Calculated properties

KInS in Cmcm, (001) surface, 15.0 Å film by r2SCAN => computed band gap 0.89 eV